DFT results

Within r²SCAN+rVV10, a surface O atom (bonded to H and Si, and to Hf of the adsorbate; 0.1 Å above the adsorbate-free surface's top heavy atom; one of 2 alike) beside intact adsorbed HfF4 on (101) surface of α-cristobalite SiO2 with a single-silanol density of 4.9 nm⁻² (adsorption density 0.61 nm⁻²) is found to have a bonded O–H distance of 0.97 Å, a bonded O–Si distance of 1.66 Å and an O(surface)-Hf(adsorbate) bond distance of 2.37 Å. Within r²SCAN+rVV10, a surface O atom (bonded to H and Al, and to Ti of the adsorbate; 0.3 Å below the adsorbate-free surface's top heavy atom) beside intact adsorbed TiCl4 on a-Al2O3 (7.2 OH/nm²) (adsorption density 0.90 nm⁻²) (remark: one small patch, and a learned potential made the glass; the surface is metastable, as it has a lower form) is found to have a bonded O–H distance of 0.97 Å, a bonded O–Al distance of 1.81 Å and an O(surface)-Ti(adsorbate) bond distance of 2.12 Å. A surface O atom (bonded to H, O and Hf; donating an H bond to F; 0.2 Å below the adsorbate-free surface's top heavy atom) beside reacted XeF2 (split into Xe (on Hf) and 2 × F (on Hf)) on hydroxylated monoclinic HfO2(-111), with 2.3 terminal OH and 2.3 bridging OH per nm² (coverage 0.76 per nm²) was studied in r²SCAN+rVV10 (remark: other products may be lower), where its bonded O–H distance equals 1.04 Å, its O-O bond distance equals 1.49 Å, its bonded O–Hf distance equals 2.23 Å and its H···F distance of the donated hydrogen bond equals 1.41 Å. A surface O atom (bonded to H and Zn, and to Zn of the adsorbate; accepting an H bond from O; 0.6 Å above the adsorbate-free surface's top heavy atom) beside the adsorbed product of the step O-ZnEt* + O3 → O-Zn(CH2CH2-OOOH)* (earlier: ZnEt2 binds at O-H and loses Et as C2H6) on hydroxylated wurtzite ZnO(0001), with 5.6 bridging OH per nm² (coverage 0.92 per nm²) was studied in r²SCAN+rVV10 (remark: the slab has an unscreened polarization field; the product may have lower forms), where its bonded O–H distance equals 0.96 Å, its bonded O–Zn distance equals 2.01 Å, its O(surface)-Zn(adsorbate) bond distance equals 2.02 Å and its H-to-acceptor distance in the hydrogen bond received from oxygen equals 2.29 Å.